Pd₈Re (space group I4/mmm) was studied in MACE-MPA-0 (machine-learned potential), where its volume per atom equals 15 Å^3/atom. Within N12-SX, Na4RaP2 (space group R-3m) (-1% uniaxial strain along [1-100]) is found to have a volume per atom of 25 Å^3/atom. ScYIr4 (space group F-43m) was studied in r2SCAN meta-GGA, where its volume per atom equals 17 Å^3/atom. Mn3Ir (space group Pm-3m) was studied in DFT (PBEsol), where its volume per atom equals 11 Å^3/atom. PbSe₂ (space group I4/mcm) (+0.75% uniaxial strain along [100]) was studied in optB88-vdW, where its volume per atom equals 29 Å^3/atom. Cu5Au (space group C2/m) was studied in r2SCAN meta-GGA, where its volume per atom equals 13 Å^3/atom. SnIn₂Ni₂Sb (space group P4̄m2) was studied in MACE-MPA-0 (machine-learned potential), where its volume per atom equals 21 Å^3/atom. Within HSE06 hybrid DFT, Ca₄AsSe₂Cl (space group I4/mmm) is found to have a volume per atom of 26 Å^3/atom. Fr2K4I4BrCl (space group Cm) was studied in DFT (PBEsol), where its volume per atom equals 44 Å^3/atom. HgCdMg₂SSe₃ (space group Amm2) was studied in DFT (PBEsol), where its volume per atom equals 26 Å^3/atom. Sn₂AgTe₃ (space group Immm) (+2% uniaxial strain along [010]) was studied in r2SCAN meta-GGA, where its volume per atom equals 30 Å^3/atom. Within MS2, InGa2P2Sb (space group Imm2) is found to have a volume per atom of 24 Å^3/atom. BiY₂O₂ (space group I4/mmm) was studied in HSE06 hybrid DFT, where its volume per atom equals 20 Å^3/atom. CuV₂ZrN (space group P4/mmm) was studied in r2SCAN meta-GGA, where its volume per atom equals 13 Å^3/atom. VTi3Si2Ge2 (space group Pm) was studied in DFT (PBEsol), where its volume per atom equals 15 Å^3/atom. Al₂GaInN₄ (space group P4̄2m) (at 2.5 GPa) was studied in DFT-LDA, where its volume per atom equals 11 Å^3/atom.